Calculated properties

At the HSE06-D3(BJ)//r2SCAN+rVV10 level, gaseous GaH3 (remark: only r2SCAN+rVV10 has a lab check's verdict) shows an energy of dimerization per dimer, negative for a bound dimer of -1.25 eV.